Calculated properties

formula  case  method  remark  total electron impact ionisation cross-section at 50 eV [Å²]  total electron impact ionisation cross-section at 70 eV [Å²]  total electron impact ionisation cross-section at 100 eV [Å²]  total electron impact ionisation cross-section at 200 eV [Å²]  total electron impact ionisation cross-section at 500 eV [Å²]  total electron impact ionisation cross-section at 1000 eV [Å²]
gaseous W(OMe)4  name: tetramethoxotungsten  binary-encounter-Bethe (BEB) theory on G0W0 levels//ωB97X-D3(BJ)  not checked against measurements  24.2  25.9  25.5  20.7  12.4  7.59
gaseous Pt(cod)  name: (1,5-cyclooctadiene)platinum  binary-encounter-Bethe (BEB) theory on G0W0 levels//ωB97X-D3(BJ)  not checked against measurements  30.2  31.3  30.0  23.5  13.7  8.27
gaseous HfFCl  name: chlorofluorohafnium  binary-encounter-Bethe (BEB) theory on G0W0 levels//ωB97X-D3(BJ)  not checked against measurements  9.23  9.55  9.20  7.28  4.31  2.63
gaseous Hf(NMe2)3(SMe)  name: tris(dimethylamido)(methanethiolato)hafnium  binary-encounter-Bethe (BEB) theory on Hartree-Fock orbitals with an ωB97M-V threshold  not checked against measurements  31.9  33.8  32.8  25.9  15.2  9.18